Relaxed structures from a DFT study of the reaction C4H11O3Si* + H2O → Si(nBu)(OH)3 + OH* at a full inhibitor layer of butyltrihydroxysilane (bound by Si(nBu)(OH)3 → SiC4H11O3* + ½ H2; 5.4 per nm²) on bare Cu(111)

They can include metastable forms and reference structures, such as a clean host or a free molecule. Learned potentials proposed many of the starting structures, and made any amorphous part.

A slab (C32Cu108H90O25Si8), relaxed in r2SCAN+rVV10 with the first 54 atoms held:
263
Lattice="13.0813 0 0 -6.5407 11.3288 0 0 0 30" pbc="T T F"
Cu 2.907 0 6
Cu 7.267 0 6
Cu 11.628 0 6
Cu 0.727 1.259 6
Cu 5.087 1.259 6
Cu 9.448 1.259 6
Cu -1.454 2.518 6
Cu 2.907 2.518 6
Cu 7.267 2.518 6
Cu 0.727 3.776 6
Cu 5.087 3.776 6
Cu 9.448 3.776 6
Cu -1.454 5.035 6
Cu 2.907 5.035 6
Cu 7.267 5.035 6
Cu -3.634 6.294 6
Cu 0.727 6.294 6
Cu 5.087 6.294 6
Cu -1.454 7.553 6
Cu 2.907 7.553 6
Cu 7.267 7.553 6
Cu -3.634 8.811 6
Cu 0.727 8.811 6
Cu 5.087 8.811 6
Cu -5.814 10.07 6
Cu -1.453 10.07 6
Cu 2.907 10.07 6
Cu 1.454 0 8.056
Cu 5.814 0 8.056
Cu 10.174 0 8.056
Cu -0.727 1.259 8.056
Cu 3.634 1.259 8.056
Cu 7.994 1.259 8.056
Cu 1.454 2.518 8.056
Cu 5.814 2.518 8.056
Cu 10.174 2.518 8.056
Cu -0.727 3.776 8.056
Cu 3.634 3.776 8.056
Cu 7.994 3.776 8.056
Cu -2.907 5.035 8.056
Cu 1.454 5.035 8.056
Cu 5.814 5.035 8.056
Cu -0.727 6.294 8.056
Cu 3.634 6.294 8.056
Cu 7.994 6.294 8.056
Cu -2.907 7.553 8.056
Cu 1.454 7.553 8.056
Cu 5.814 7.553 8.056
Cu -5.087 8.811 8.056
Cu -0.727 8.811 8.056
Cu 3.634 8.811 8.056
Cu -2.907 10.07 8.056
Cu 1.454 10.07 8.056
Cu 5.814 10.07 8.056
Cu 13.046 0.002 10.124
Cu 6.537 1.248 10.098
Cu 10.889 1.225 10.096
Cu -0.02 2.478 10.11
Cu 4.349 2.529 10.128
Cu 8.703 2.504 10.074
Cu 10.907 3.749 10.076
Cu 2.199 3.756 10.111
Cu 0.008 5.01 10.055
Cu 4.354 5.009 10.118
Cu 8.728 5.037 10.132
Cu -2.183 6.269 10.105
Cu 2.168 6.271 10.126
Cu 6.568 6.28 10.118
Cu -0.023 7.51 10.119
Cu 4.356 7.531 10.067
Cu 8.714 7.53 10.095
Cu -2.171 8.794 10.097
Cu 2.158 8.785 10.112
Cu 6.511 8.785 10.094
Cu -0.004 10.049 10.095
Cu -4.373 10.074 10.075
Cu 4.328 10.051 10.138
Cu -2.212 11.323 10.08
Cu 2.149 11.306 10.135
Cu 2.167 1.255 10.171
Cu 6.548 3.772 10.157
Cu 5.048 1.266 12.047
Cu 0.748 3.701 12.038
Cu 5.146 6.246 12.045
Cu -3.652 8.833 12.042
Cu 7.236 10.069 12.044
Cu 9.44 1.23 12.078
Cu 7.302 2.471 12.148
Cu 11.636 2.462 12.128
Cu 9.465 3.753 12.062
Cu -1.411 4.941 12.06
Cu 2.922 7.501 12.089
Cu 0.687 8.705 12.117
Cu 5.08 8.783 12.13
Cu -1.502 10.085 12.075
Cu 0.695 1.231 12.225
Cu 5.132 3.763 12.205
Cu 2.911 5.012 12.163
Cu 7.35 5.053 12.222
Cu 0.704 6.201 12.152
Cu -3.589 6.286 12.184
Cu -1.502 7.554 12.164
Cu 7.293 7.606 12.151
Cu 2.797 10.063 12.171
Cu -3.673 11.299 12.191
Cu 0.664 11.298 12.172
Cu 5.048 11.252 12.207
Cu 2.917 2.494 12.251
O 4.118 8.066 13.748
O 10.675 2.368 13.842
O -0.53 5.263 13.85
O -0.616 10.832 13.8
O -2.598 6.967 13.886
O 7.537 2.291 14.063
O 2.712 5.241 14.07
O 7.489 8.076 14.074
O -0.046 8.272 14.096
O 2.271 9.831 14.214
O 5.421 3.89 14.253
O -3.765 11.083 14.251
O 4.802 11.165 14.338
O 0.633 1.299 14.357
O 3.036 2.586 14.408
O 7.85 5.416 14.353
H 4.927 7.016 14.38
H 5.442 4.873 14.487
H 10.398 3.743 14.575
H 8.764 5.113 14.634
H 0.744 7.82 14.559
H -3.182 10.325 14.593
H 5.501 0.765 14.729
H 8.427 1.404 14.738
H 0.727 2.229 14.694
H 3.879 2.161 14.725
Si -1.773 5.838 14.745
H 2.302 6.481 14.711
H -2.54 8.356 14.667
H 2.346 10.752 14.653
H 5.635 10.789 14.737
H 0.379 4.34 14.824
O 5.561 6.325 14.765
H 7.242 9.358 14.804
Si 3.112 8.593 14.913
Si -0.675 9.602 14.861
Si 10.666 1.211 14.977
O 10.211 4.62 15.025
Si 7.137 6.782 14.964
Si 6.371 2.792 15.051
Si 2.592 4.021 15.114
O -2.278 9.232 15.097
Si 1.501 0.172 15.207
O 9.097 0.765 15.217
O 2.028 7.375 15.161
O 5.288 1.558 15.295
O 7.024 10.225 15.313
O 0.964 3.743 15.383
H 7.989 3.933 16.422
H 4.32 5.095 16.365
C -1.199 6.421 16.431
H -0.105 6.502 16.412
H 4.913 9.341 16.388
H 0.839 10.746 16.395
H -0.738 2.228 16.462
C 3.856 9.095 16.531
C 0.151 9.9 16.495
C 11.336 1.824 16.594
H -1.564 7.44 16.599
H 3.055 1.182 16.728
C 7.06 3.403 16.663
C 3.444 4.521 16.685
H 0.786 9.021 16.67
H 10.703 2.7 16.803
C 7.291 7.091 16.782
H -4.215 8.554 16.839
H 3.374 10.044 16.795
C 2.029 0.821 16.856
H 6.476 7.801 16.987
H 1.431 1.714 17.077
H 6.387 4.155 17.086
H 2.763 5.279 17.099
H -3.689 6.929 17.186
H 8.023 1.574 17.32
H 6.999 6.166 17.29
C 8.583 7.638 17.365
H 4.594 2.858 17.478
H 0.865 3.981 17.47
H -1.188 4.554 17.521
H 4.264 7.206 17.522
H -2.694 5.385 17.632
C -1.613 5.556 17.628
H 5.363 11.325 17.613
C 7.365 2.346 17.732
C 3.7 8.126 17.709
C -0.722 10.104 17.736
H -1.249 11.064 17.672
C 11.29 0.884 17.8
C 3.836 3.571 17.816
H 2.652 7.816 17.809
H -1.501 9.333 17.793
H 10.267 0.518 17.944
H -3.919 10.346 17.889
H 6.444 1.833 18.033
H 2.98 2.984 18.131
C -4.56 11.213 18.067
H -5.576 10.821 18.198
O 1.028 3.968 18.425
H 8.97 3.438 18.639
H 0.169 4.143 18.815
H 5.234 4.922 18.755
H -0.299 1.941 18.91
H -0.126 6.421 18.922
C 8.482 7.913 18.864
H 5.212 9.079 18.897
H 0.918 10.819 18.916
C 8.027 2.973 18.955
C 4.34 4.344 19.028
C -1.199 6.2 18.951
H -1.703 7.17 19.022
H 7.761 8.719 19.034
C 4.165 8.767 19.011
H 0.654 9.092 19.029
C 0.134 10.058 18.998
C 11.77 1.56 19.079
H 3.469 0.922 19.199
H -3.636 8.293 19.22
H 3.595 9.69 19.165
C 2.436 0.588 19.342
H 11.14 2.438 19.272
H 7.396 3.789 19.323
H 3.575 5.079 19.296
H 8.686 5.83 19.433
H 1.846 1.502 19.476
H 7.033 6.427 19.517
H 8.903 1.15 19.728
C 8.077 6.699 19.689
H 5.333 2.659 19.977
C 8.291 1.983 20.079
H 4.656 6.984 20.146
H 5.829 11.081 20.106
C 4.635 3.46 20.232
H -2.578 5.085 20.213
C -1.526 5.378 20.194
C 4.027 7.871 20.232
C 11.771 0.646 20.295
H -0.941 4.455 20.264
C -0.652 10.256 20.283
H -1.187 11.21 20.277
H 2.994 7.531 20.354
H -1.394 9.464 20.411
H 7.358 1.565 20.464
H -3.575 10.164 20.509
H 10.763 0.313 20.552
H 3.718 2.993 20.598
C -4.191 11.059 20.596
H 8.192 6.89 20.758
H -5.216 10.736 20.79
H 8.816 2.452 20.914
H 5.072 4.031 21.055
H -1.322 5.945 21.104
H 4.315 8.398 21.144
H 12.19 1.147 21.17
H 0.001 10.245 21.158
H 2.694 0.283 21.473

A slab (C32Cu108H90O25Si8), relaxed in r2SCAN+rVV10 with the first 54 atoms held:
263
Lattice="13.0813 0 0 -6.5407 11.3288 0 0 0 30" pbc="T T F"
Cu 2.907 0 6
Cu 7.267 0 6
Cu 11.628 0 6
Cu 0.727 1.259 6
Cu 5.087 1.259 6
Cu 9.448 1.259 6
Cu -1.454 2.518 6
Cu 2.907 2.518 6
Cu 7.267 2.518 6
Cu 0.727 3.776 6
Cu 5.087 3.776 6
Cu 9.448 3.776 6
Cu -1.454 5.035 6
Cu 2.907 5.035 6
Cu 7.267 5.035 6
Cu -3.634 6.294 6
Cu 0.727 6.294 6
Cu 5.087 6.294 6
Cu -1.454 7.553 6
Cu 2.907 7.553 6
Cu 7.267 7.553 6
Cu -3.634 8.811 6
Cu 0.727 8.811 6
Cu 5.087 8.811 6
Cu -5.814 10.07 6
Cu -1.453 10.07 6
Cu 2.907 10.07 6
Cu 1.454 0 8.056
Cu 5.814 0 8.056
Cu 10.174 0 8.056
Cu -0.727 1.259 8.056
Cu 3.634 1.259 8.056
Cu 7.994 1.259 8.056
Cu 1.454 2.518 8.056
Cu 5.814 2.518 8.056
Cu 10.174 2.518 8.056
Cu -0.727 3.776 8.056
Cu 3.634 3.776 8.056
Cu 7.994 3.776 8.056
Cu -2.907 5.035 8.056
Cu 1.454 5.035 8.056
Cu 5.814 5.035 8.056
Cu -0.727 6.294 8.056
Cu 3.634 6.294 8.056
Cu 7.994 6.294 8.056
Cu -2.907 7.553 8.056
Cu 1.454 7.553 8.056
Cu 5.814 7.553 8.056
Cu -5.087 8.811 8.056
Cu -0.727 8.811 8.056
Cu 3.634 8.811 8.056
Cu -2.907 10.07 8.056
Cu 1.454 10.07 8.056
Cu 5.814 10.07 8.056
Cu 4.334 0 10.075
Cu 13.05 0.003 10.118
Cu 10.896 1.232 10.103
Cu 6.542 1.251 10.102
Cu -0.028 2.48 10.127
Cu 4.348 2.532 10.133
Cu 8.698 2.508 10.07
Cu 10.907 3.742 10.085
Cu 2.193 3.757 10.118
Cu 0.006 5.01 10.061
Cu 4.35 5.008 10.119
Cu 8.726 5.039 10.135
Cu -2.187 6.266 10.102
Cu 2.163 6.272 10.136
Cu 6.569 6.279 10.119
Cu -0.023 7.506 10.118
Cu 4.356 7.53 10.064
Cu 8.717 7.529 10.098
Cu -2.171 8.796 10.091
Cu 2.162 8.782 10.113
Cu 6.517 8.782 10.093
Cu -0.001 10.046 10.089
Cu -4.37 10.074 10.068
Cu 4.333 10.051 10.129
Cu 2.148 11.292 10.112
Cu 2.164 1.261 10.167
Cu 6.546 3.771 10.166
Cu 9.422 1.218 12.039
Cu 5.059 1.277 12.05
Cu 5.147 6.251 12.041
Cu -3.651 8.834 12.038
Cu 7.243 10.071 12.033
Cu 0.739 3.7 12.051
Cu 9.457 3.746 12.064
Cu -1.43 4.935 12.057
Cu 2.936 7.508 12.098
Cu -1.507 7.559 12.146
Cu 0.697 8.699 12.11
Cu 5.097 8.786 12.115
Cu -1.49 10.083 12.062
Cu 0.694 1.236 12.227
Cu 7.31 2.477 12.174
Cu 11.584 2.461 12.192
Cu 5.137 3.775 12.222
Cu 2.914 5.02 12.168
Cu 7.351 5.054 12.234
Cu 0.698 6.197 12.177
Cu -3.586 6.28 12.202
Cu 7.301 7.593 12.161
Cu 2.806 10.061 12.163
Cu -3.66 11.303 12.157
Cu 0.679 11.301 12.159
Cu 5.045 11.264 12.188
Cu 2.921 2.504 12.254
O -0.484 5.3 13.8
O 4.199 8.093 13.752
O -0.569 10.868 13.767
O -2.536 7.003 13.884
O 7.595 2.364 14.095
O 11.067 2.475 14.074
O 2.688 5.268 14.069
O 7.554 8.011 14.078
O 0.06 8.329 14.084
O 2.357 9.891 14.222
O -3.688 11.071 14.178
O 5.435 3.926 14.274
O 4.881 11.14 14.261
O 0.697 1.262 14.352
O 3.058 2.612 14.417
O 7.889 5.373 14.433
H 5.003 7.03 14.426
H 5.458 4.901 14.53
H -3.083 10.333 14.533
H 0.851 7.897 14.558
H -2.451 8.38 14.645
H 5.721 10.734 14.622
H 2.457 10.821 14.629
H 5.539 0.799 14.693
H 8.583 1.515 14.727
H 0.752 2.195 14.7
H 3.912 2.204 14.729
H 10.589 3.773 14.71
H 8.814 5.093 14.697
H 2.375 6.553 14.743
H 7.323 9.277 14.73
H 0.351 4.297 14.779
Si -1.69 5.889 14.75
Si -0.595 9.649 14.843
O 5.597 6.349 14.878
Si 3.22 8.665 14.918
Si 10.864 1.19 15.019
Si 7.193 6.755 15.021
Si 6.4 2.829 15.065
Si 2.561 4.039 15.102
O 10.317 4.674 15.092
O -2.192 9.262 15.075
Si 1.578 0.116 15.153
O 9.254 0.859 15.163
O 2.136 7.45 15.193
O 7.093 10.176 15.2
O 5.319 1.583 15.265
O 0.939 3.7 15.331
H 0.089 6.701 16.184
H 4.171 5.216 16.424
C -0.981 6.536 16.356
H 5.041 9.441 16.362
H 0.857 10.869 16.385
C 3.987 9.194 16.523
C 0.226 9.978 16.474
H 7.986 3.853 16.587
H -1.402 7.525 16.558
H 0.919 9.14 16.63
H 3.192 0.998 16.699
C 11.585 1.402 16.729
H -0.785 2.233 16.665
C 6.994 3.406 16.731
C 3.325 4.578 16.704
H -3.701 8.043 16.724
C 2.155 0.66 16.815
C 7.45 7.107 16.819
H 3.503 10.144 16.792
H 12.167 0.517 17.01
H 9.424 6.319 17.028
H 6.9 8.037 17.024
H 1.586 1.551 17.097
H 6.351 4.224 17.077
H 2.577 5.285 17.098
C 8.892 7.239 17.284
H 9.85 2.486 17.407
H -0.784 4.673 17.432
H 6.93 6.322 17.379
H 7.767 1.542 17.512
H 4.584 3.02 17.507
H 0.874 3.616 17.509
H 4.454 7.327 17.52
C -1.122 5.692 17.625
C 3.859 8.228 17.706
H -1.396 9.279 17.742
C -0.657 10.089 17.72
H -1.235 11.02 17.69
C 10.512 1.701 17.786
C 7.08 2.334 17.826
C 3.741 3.632 17.827
H 2.823 7.886 17.81
H -3.838 10.113 17.751
H 9.88 0.815 17.913
H -2.171 5.597 17.915
H 6.11 1.848 17.968
C -4.466 10.983 17.967
H 2.943 2.94 18.071
H -5.491 10.6 18.062
O 0.92 3.338 18.435
H 0.031 3.027 18.629
H 0.735 6.254 18.555
C -0.337 6.319 18.777
H -0.578 7.387 18.795
C -4.048 7.512 18.78
H 5.021 4.973 18.935
H 0.819 9.137 18.946
H 5.329 9.265 18.883
H 8.514 3.421 18.984
H -3 7.744 19.005
H -4.619 8.413 19.022
C 4.305 8.887 19.006
C 0.192 10.036 18.985
H 0.883 10.883 18.978
C 7.549 2.934 19.147
H -1.593 3.135 19.055
C 4.096 4.402 19.094
H 3.564 0.58 19.202
H -0.238 0.911 19.178
C 11.038 2.139 19.153
H 3.676 9.77 19.176
C 2.507 0.299 19.282
H 3.313 5.147 19.275
H 1.965 1.242 19.399
H 6.861 3.737 19.43
H 9.129 5.458 19.471
H 7.509 6.148 19.522
C 8.567 6.373 19.673
C 11.991 1.152 19.815
H 10.191 2.305 19.821
H 11.476 0.215 20.036
H 8.386 1.153 20.073
H 4.907 2.676 20.133
H 4.904 7.11 20.094
H -0.281 4.694 20.218
C -0.617 5.728 20.151
C 4.235 7.966 20.214
C 7.66 1.939 20.292
C 4.22 3.504 20.316
H 3.223 7.574 20.349
H -1.263 9.145 20.32
C -0.621 10.029 20.27
H -1.27 10.905 20.336
H -1.686 5.759 20.381
H 6.704 1.45 20.489
H -3.656 9.845 20.472
C -4.252 10.758 20.511
H 3.247 3.074 20.565
H -5.303 10.467 20.599
H 8.701 6.62 20.728
H -0.697 1.547 20.754
H -0.096 6.29 20.93
H 4.518 8.486 21.131
H 7.974 2.433 21.215
H 4.582 4.051 21.19
H 0.022 10.023 21.152
H -3.978 11.292 21.424

A slab (C32Cu108H88O24Si8), relaxed in r2SCAN+rVV10 with the first 54 atoms held:
260
Lattice="13.0813 0 0 -6.5407 11.3288 0 0 0 30" pbc="T T F"
Cu 2.907 0 6
Cu 7.267 0 6
Cu 11.628 0 6
Cu 0.727 1.259 6
Cu 5.087 1.259 6
Cu 9.448 1.259 6
Cu -1.454 2.518 6
Cu 2.907 2.518 6
Cu 7.267 2.518 6
Cu 0.727 3.776 6
Cu 5.087 3.776 6
Cu 9.448 3.776 6
Cu -1.454 5.035 6
Cu 2.907 5.035 6
Cu 7.267 5.035 6
Cu -3.634 6.294 6
Cu 0.727 6.294 6
Cu 5.087 6.294 6
Cu -1.454 7.553 6
Cu 2.907 7.553 6
Cu 7.267 7.553 6
Cu -3.634 8.811 6
Cu 0.727 8.811 6
Cu 5.087 8.811 6
Cu -5.814 10.07 6
Cu -1.453 10.07 6
Cu 2.907 10.07 6
Cu 1.454 0 8.056
Cu 5.814 0 8.056
Cu 10.174 0 8.056
Cu -0.727 1.259 8.056
Cu 3.634 1.259 8.056
Cu 7.994 1.259 8.056
Cu 1.454 2.518 8.056
Cu 5.814 2.518 8.056
Cu 10.174 2.518 8.056
Cu -0.727 3.776 8.056
Cu 3.634 3.776 8.056
Cu 7.994 3.776 8.056
Cu -2.907 5.035 8.056
Cu 1.454 5.035 8.056
Cu 5.814 5.035 8.056
Cu -0.727 6.294 8.056
Cu 3.634 6.294 8.056
Cu 7.994 6.294 8.056
Cu -2.907 7.553 8.056
Cu 1.454 7.553 8.056
Cu 5.814 7.553 8.056
Cu -5.087 8.811 8.056
Cu -0.727 8.811 8.056
Cu 3.634 8.811 8.056
Cu -2.907 10.07 8.056
Cu 1.454 10.07 8.056
Cu 5.814 10.07 8.056
Cu 0.008 5.01 10.05
Cu 4.336 -0.001 10.082
Cu 10.886 1.224 10.088
Cu 6.543 1.254 10.109
Cu -0.019 2.478 10.1
Cu 4.353 2.532 10.135
Cu 8.696 2.508 10.086
Cu 10.898 3.748 10.069
Cu 2.203 3.756 10.109
Cu 4.354 5.009 10.12
Cu 8.727 5.034 10.149
Cu -2.19 6.274 10.098
Cu 2.166 6.27 10.129
Cu 6.571 6.277 10.124
Cu -0.024 7.51 10.116
Cu 4.355 7.53 10.062
Cu 8.711 7.53 10.103
Cu -2.17 8.8 10.095
Cu 2.159 8.784 10.11
Cu 6.516 8.777 10.098
Cu 4.331 10.046 10.131
Cu -4.37 10.076 10.071
Cu -0.001 10.051 10.094
Cu 2.151 11.304 10.132
Cu 6.507 11.327 10.113
Cu 2.172 1.256 10.165
Cu 6.546 3.77 10.178
Cu 0.751 3.696 12.025
Cu -1.43 4.943 12.031
Cu 5.141 6.253 12.039
Cu -3.653 8.836 12.04
Cu 7.242 10.062 12.034
Cu 9.432 1.232 12.073
Cu 5.056 1.277 12.056
Cu 11.645 2.464 12.103
Cu 9.461 3.752 12.084
Cu 2.928 7.502 12.089
Cu 0.691 8.706 12.111
Cu 5.09 8.782 12.125
Cu -1.49 10.09 12.078
Cu 0.701 1.221 12.199
Cu 7.296 2.482 12.203
Cu 5.128 3.78 12.236
Cu 2.91 5.015 12.167
Cu 7.345 5.055 12.249
Cu 0.699 6.201 12.155
Cu -3.589 6.29 12.2
Cu -1.511 7.566 12.151
Cu 7.297 7.592 12.186
Cu 2.804 10.058 12.164
Cu -3.659 11.295 12.179
Cu 0.674 11.306 12.173
Cu 5.046 11.256 12.182
Cu 2.923 2.494 12.253
O 4.186 8.034 13.745
O 10.633 2.419 13.792
O -0.526 5.312 13.776
O -0.584 10.864 13.805
O -2.564 7.015 13.907
O 7.494 2.352 14.147
O 2.691 5.244 14.074
O 7.479 7.99 14.12
O 0.028 8.319 14.085
O 2.347 9.83 14.2
O -3.745 11.044 14.231
O 0.641 1.245 14.281
O 5.358 3.927 14.306
O 4.793 11.219 14.283
O 3.005 2.577 14.416
O 7.842 5.356 14.421
H 4.983 6.979 14.481
H 0.82 7.876 14.544
H 0.703 2.198 14.607
H 10.446 3.811 14.598
H 0.272 4.298 14.628
H 5.388 4.898 14.584
H -3.137 10.318 14.598
H 2.388 10.761 14.626
H 5.463 0.786 14.73
H 8.387 1.441 14.739
H 3.853 2.169 14.748
H 8.769 5.091 14.683
Si -1.714 5.892 14.747
H 2.35 6.503 14.729
H -2.472 8.378 14.677
H 7.209 9.255 14.724
H 5.62 10.81 14.666
Si 10.645 1.257 14.928
Si 3.199 8.605 14.907
Si -0.614 9.634 14.868
O 5.557 6.329 14.996
Si 1.473 0.102 15.131
Si 6.294 2.824 15.107
O 0.845 3.644 15.142
Si 2.464 3.999 15.071
O 10.285 4.673 15.074
Si 7.161 6.724 15.063
O -2.208 9.25 15.123
O 9.088 0.782 15.162
O 2.104 7.404 15.18
O 6.98 10.172 15.172
O 5.226 1.565 15.304
H 0.056 6.788 16.133
H -0.758 2.334 16.349
H 5.009 9.447 16.301
C -0.967 6.474 16.36
H 0.887 10.802 16.398
C 11.328 1.913 16.518
C 3.978 9.137 16.501
C 0.229 9.933 16.496
H 4.112 4.924 16.576
H 10.691 2.789 16.71
H 7.69 4.069 16.661
C 3.099 4.533 16.731
H -1.486 7.376 16.695
H -3.635 7.923 16.711
H 0.894 9.074 16.657
C 1.923 0.671 16.829
H 2.905 1.149 16.759
C 6.855 3.373 16.795
H 3.454 10.052 16.807
H 2.494 5.435 16.913
C 7.507 7.022 16.858
H 9.487 6.2 17.046
H 1.224 1.469 17.107
H 8.008 1.571 17.086
H 6.984 7.96 17.095
H -0.339 4.587 17.229
H 6.058 3.935 17.297
C -4.118 7.13 17.291
H 6.984 6.241 17.421
H 4.523 7.241 17.399
C -0.887 5.487 17.53
H 11.975 0.159 17.624
C 7.322 2.195 17.666
C 3.971 8.148 17.671
C -0.643 10.093 17.744
H -3.854 10.17 17.705
H -1.249 11.004 17.668
C 11.326 1.032 17.765
H -1.887 5.148 17.823
H -1.356 9.264 17.822
H 10.319 0.634 17.943
H 6.463 1.562 17.915
H 3.728 2.804 17.876
H 2.947 7.824 17.89
C -4.592 10.946 17.94
C 3.06 3.667 17.986
H -5.562 10.436 17.997
H 2.056 3.256 18.135
H 0.816 6.438 18.427
H 8.783 3.378 18.701
C -0.191 6.123 18.731
H 5.583 9.158 18.665
H -0.292 2.196 18.815
C -3.949 7.425 18.78
C 4.587 8.774 18.919
H 0.936 10.96 18.916
C 11.781 1.805 18.997
C 8.031 2.621 18.952
H -0.721 7.045 19.004
H -2.918 7.744 18.973
H -4.586 8.277 19.034
H 0.815 9.218 19.049
C 0.217 10.137 19.004
H 11.142 2.687 19.12
H 4.468 4.864 19.073
H 3.269 0.707 19.232
C 3.464 4.452 19.227
H 3.994 9.652 19.201
C 2.276 0.248 19.291
H 2.802 5.319 19.329
H 8.584 1.767 19.358
H 1.579 1.075 19.467
H 9.473 5.414 19.515
H 7.777 5.891 19.506
H 6.46 3.959 19.644
H 0.436 4.288 19.698
C 8.792 6.252 19.685
C -0.103 5.206 19.942
H 5.337 6.97 19.858
C 7.088 3.15 20.022
C 4.699 7.824 20.101
H 12.393 0.083 20.163
C 11.768 0.973 20.27
H -1.099 4.919 20.29
C -0.591 10.286 20.284
H -1.201 11.193 20.263
H 6.424 2.355 20.37
H 4.091 2.756 20.423
H 3.719 7.433 20.388
H -1.268 9.438 20.417
H -3.571 9.826 20.37
H 10.755 0.635 20.506
C 3.432 3.623 20.503
H -5.297 10.134 20.543
C -4.317 10.615 20.468
H 2.424 3.253 20.704
H 8.859 6.528 20.739
H 0.417 5.685 20.774
H 7.633 3.534 20.887
H 5.129 8.323 20.972
H 12.138 1.541 21.126
H 0.053 10.336 21.164
H 3.753 4.207 21.368
H -4.13 11.136 21.41
